{"compound": "Rh monovacancy diffusion within the plane of the Σ3(111)[11̄0] STGB in RhAl (CsCl prototype)", "method": "GGA-PBEsol", "remark": "not checked against measurements", "segregation energy from the same defect in bulk RhAl (negative if bound) [eV]": -0.21}